Calculated properties

At the RPBE level, the •Ga≡As3 defect near the HfO<sub>2</sub>/GaAs(110) interface (1.0 Å into the GaAs from interface 2, the lower (110) face of GaAs against HfO2, total charge 0, reaction: Ga• + H2O → Ga-OH + H) (remark: one path at one site in one model; the released atom ends up bonded, not free; the reactants have a lower arrangement; not checked against measurements) shows an energy of the initial state with respect to the neutral dangling bond plus free H<sub>2</sub>O of 0.83 eV.